DFT results

[DFT (r2SCAN)] Ga2AsN in P-4m2: energy of mixing ΔE_mix (reference states: GaN and GaAs, both in space group F-43m) = 347 meV per atom
[DFT (r2SCAN)] Ga4As3N in P-43m: energy of mixing ΔE_mix (reference states: GaN and GaAs, both in space group F-43m) = 220.3 meV per atom